DFT results

Formula & Space group & Theory & Remark & AlBN$_2$–AlBP$_2$ mixing energy (P3m1 endmembers as reference) [meV/atom] \\
\hline
trigonal AlBPN & P3m1 & PET-OMat-S (machine-learned potential) & doubtful: the cell and its end members may not have kept one structure & -173.9 \\